{"compound": "Al3Sc", "space_group": "Pm-3m", "system": "randomly placed Ta atoms on Sc sites, 12.0 per 100 lattice sites, or 48% of the Sc sites, atoms at rest, averaged over directions", "method": "r2SCAN + Kubo-Greenwood on PBEsol geometries", "residual resistivity ρ0 [uOhm cm]": 37.2, "ρ_res/c (c = defect concentration) [μΩ cm per % of sites]": 3.1}
{"compound": "Al2Cu", "space_group": "I4/mcm, tetragonal", "system": "magnesium atoms randomly occupying aluminum lattice sites, 2.9 per 100 lattice sites, or 4% of the Al sites, atoms at rest, averaged over directions", "method": "LDA + Kubo-Greenwood on PBEsol geometries", "residual resistivity ρ0 [uOhm cm]": 6.2, "ρ_res/c (c = defect concentration) [μΩ cm per % of sites]": 2.2}
{"compound": "AlNi", "space_group": "Pm-3m, cubic", "system": "niobium atoms randomly occupying aluminum lattice sites, 6.1 per 100 lattice sites, or 12% of the Al sites, begun with parallel moments, atoms at rest, averaged over directions, two spin channels in parallel", "method": "LDA + Kubo-Greenwood on PBEsol geometries", "remark": "spin mixing could raise it", "residual resistivity ρ0 [uOhm cm]": 74.7, "ρ_res/c (c = defect concentration) [μΩ cm per % of sites]": 12}